First-principles data

We ran HSE06 on interstitial As at the Σ19 (331)[1-10] symmetric tilt grain boundary in diamond-cubic Si (charge 0e, solute coverage 1/0.97 nm⁻²) (remark: not checked against measurements) and found that its impurity segregation energy at the preferred site with respect to an interstitial position in bulk Si (negative = exothermic) is -1.99 eV.